Crystal	Symmetry	Case	Method	Remark	Result
BeCdSn2P4	I-4	start: r²SCAN	G0W0 from r2SCAN	-	minimum direct gap from r²SCAN-based G₀W₀ 1.65 eV; minimum direct gap minus fundamental gap from G0W0 on top of r2SCAN 0.00 eV
fluorite-type radium fluoride (111)/cubic gallium arsenide (111)B	-	-	r2SCAN+rVV10 with HSE06 band edges	-	valence-band edge of the film above that of the substrate -4.38 eV; conduction-band edge of the film above that of the substrate 2.12 eV
orthorhombic V$_3$B$_4$(112) with an orthorhombic tungsten ditelluride (001) overlayer	-	-	r2SCAN+rVV10	-	interfacial work of separation 0.769 J m-2; minimum distance across the interface d$_{min}$ 2.67 Å; CPD -0.208 eV
C2/c Ta2O5(100) on Ima2 Ca2Ga2O5(010)	-	-	r2SCAN+rVV10 with HSE06 band edges	-	valence-band edge of the film above that of the substrate -0.322 eV; conduction-band edge of the film above that of the substrate 0.360 eV
hexagonal tungsten diboride (0001)/trigonal BaMg$_2$Sb$_2$(0001)	-	-	r2SCAN+rVV10 with HSE06 band edges	this method failed a lab check: a barrier's change between two metals on one substrate	barrier height Φ$_{Bn}$ 0.195 eV; barrier height Φ$_{Bp}$ 0.971 eV
tetragonal HgCdTe$_2$(100) [zincblende (110)] with a 3C-Ag(110) overlayer, fit 2	-	-	r2SCAN+rVV10	-	minimum distance across the interface d$_{min}$ 2.69 Å; interface dipole -0.572 eV
Er$_3$Si$_5$/indium phosphide (110) interface	-	-	r2SCAN with HSE06 band edges	this method failed a lab check: a barrier's change between two contacts on one III–V crystal; this method failed a lab check: a barrier's change between two nitrides or other such compounds on Si or Ge; 4f levels left out	barrier height Φ$_{Bn}$ 0.420 eV; barrier height Φ$_{Bp}$ 0.916 eV
Pmn21 Ag3PS4(010) on F-43m AlP(111)A	-	-	r2SCAN+rVV10 with HSE06 band edges	-	valence-band edge of the film above that of the substrate -0.290 eV; conduction-band edge of the film above that of the substrate -0.259 eV